DFT results

PBE+D3(BJ) run on ZrBr2Cl2 in No. 3, superlattice, 2/2 stacking finished: mean nearest-neighbour distance of Cl = 2.418 Å, mean nearest-neighbour distance of Br = 2.564 Å